Calculated properties

Within r²SCAN, Sn6Mn6Li in P6/mmm is found to have a ΔHf of -0.08 eV atom⁻¹.
GaPN2 in I-42d was studied in r²SCAN, where its ΔHf equals -0.05 eV atom⁻¹.
La2SeS2 in Pnma was studied in HSE, where its ΔHf equals -2.40 eV atom⁻¹.
Within r2SCAN+rVV10, yttrium hypocarbide electride is found to have a ΔHf of -0.43 eV atom⁻¹.
Tl3FeO6 in Ia-3 was studied in r²SCAN, where its ΔHf equals -0.95 eV atom⁻¹.
TaOsRbO6 in Imma was studied in r2SCAN+rVV10, where its ΔHf equals -2.11 eV atom⁻¹.
metatelluric acid (H2TeO4) in Pc was studied in r2SCAN+rVV10, where its ΔHf equals -1.04 eV atom⁻¹.
Ho3Mg3Pd3H in Amm2 was studied in r²SCAN, where its ΔHf equals -0.66 eV atom⁻¹.
PtCdCs2Cl6 in I4/mmm was studied in r²SCAN, where its ΔHf equals -1.51 eV atom⁻¹.
Within r²SCAN, CsCuHgS2 in Cm is found to have a ΔHf of -0.64 eV atom⁻¹.
NiKF4 in Cmcm was studied in r2SCAN+U, where its ΔHf equals -2.33 eV atom⁻¹.
Within r2SCAN+rVV10, AgHgAsTe3 in Cc is found to have a ΔHf of -0.06 eV atom⁻¹.